{"formula": "Mg2ZnS2Se", "sg": "Cmc21, #36", "xc": "r²SCAN", "average volume per atom [Å^3/atom]": 23}
{"formula": "SrCaPb2Te4", "sg": "P2/m, #10", "xc": "HSE", "average volume per atom [Å^3/atom]": 35}